Calculated properties

Compound & Symmetry & Case & Method & Remark & Result \\
\hline
Sr2LaTaO6 & R-3 & - & r²SCAN & - & volume 15 Å³/atom \\
BaCdGa2Pt & I-4m2, tetragonal & -0.75% [110] uniaxial strain & MACE-MPA-0 (machine-learned potential) & - & volume 23 Å³/atom \\
SSe & P1, triclinic & (001)-plane biaxial strain: +3%, cell clamped out of plane & PBEsol+D3(BJ) & - & calculated smallest direct gap 2.043 eV \\
Ba2Ag2O2Se & Immm & - & M08-SO & - & calculated band gap 2.7 eV \\
AlGa3N4 & Pmm2 & - & GFN1-xTB (tight binding) & - & elastic Debye temperature 476.6 K \\
PtS8Sn2Zr & C2/m, monoclinic & - & PET-OMAD-S (machine-learned potential) & without LO-TO splitting & top optical phonon 322 cm-1 \\
CrHf5N6 & C2/m, monoclinic & - & PBEsol & not the ground state & density of states within about 0.4 eV of the Fermi level 0.401 states/eV per atom; spin polarisation near the Fermi level 12.70 %; shear modulus (Hill average) 156.0 GPa; Young's modulus (Hill average) 393.5 GPa; largest spin moment on one atom 2.029 μB; Poisson's ratio (Hill average) 0.262 \\
Co5NiPd2 & R3m, rhombohedral & - & PET-OMat-S (machine-learned potential) & - & elastic constant C44 73.29 GPa; Poisson's ratio (Hill average) 0.296; longitudinal speed of sound in a polycrystal 5.590 km/s; transverse speed of sound in a polycrystal 3.010 km/s; elastic Debye temperature 435.1 K \\
Al4BiPSb2 & I-42m, tetragonal & - & MACE-MPA-0 (machine-learned potential) & - & elastic constant C44 32.09 GPa; Poisson's ratio (Hill average) 0.317; longitudinal speed of sound in a polycrystal 4.493 km/s; transverse speed of sound in a polycrystal 2.326 km/s; elastic Debye temperature 255.3 K \\
BiKO6Sn2 & R3, rhombohedral & same cell size and shape as KBiTi2O6 & DSH & - & calculated band gap 4.8 eV \\
Co2GeMg & P4/mmm, tetragonal & - & MACE-MPA-0 (machine-learned potential) & - & lowest optical phonon at the zone centre (negative if imaginary) 118.1 cm⁻¹ \\
Mn4Sb3Sn & P-6m2, hexagonal & 120° spin-spiral state & PBEsol & - & largest spin moment on one atom 2.612 μB \\
Bi2RbTlZn2 & P-3m1, trigonal & - & PBEsol & - & energy of formation -0.1 eV/atom \\
CI2Sc2 & P-3m1, trigonal & - & HSE06+D3 & - & volume 23 Å³/atom \\
AgGaO2 & Pna21 & - & PBEsol & - & reflectance at 589 nm 15.64 %; refractive index at 589 nm 2.224; extinction coefficient at 589 nm 0.388; refractive index at 193 nm 1.909; extinction coefficient at 193 nm 0.731 \\
Cd3GeO4 & P1, triclinic & - & HSE06 & - & calculated band gap 2.3 eV \\